Simulation summary

According to r2SCAN molecular dynamics, the recoil ejection of Ge from the surface of bare Ge(100), with buckled dimers (p(2×2)) (kick along the outward normal to the Ge atom, which has 3 Ge-Ge bonds to the surface and is outermost, 1.28 nm² cell at 0 K, one trajectory after a recoil of 6.674 eV) has a restoring force on the germanium atom at t = 13.92 fs of 2.56 eV/Å, a restoring force on the germanium atom at t = 25.88 fs of 3.11 eV/Å, a restoring force on the germanium atom at t = 42.75 fs of 2.38 eV/Å, a restoring force on the germanium atom at t = 63.22 fs of 1.36 eV/Å, a restoring force on the germanium atom at t = 82.89 fs of 1.00 eV/Å and a restoring force on the germanium atom at t = 109.53 fs of 0.74 eV/Å.